Computed values

Y2O2(O2) in C2/m, (11-1) surface, terminated by O over O and Y, from the bulk band edges; DFT-HSE06; VBM depth below vacuum 6.67 eV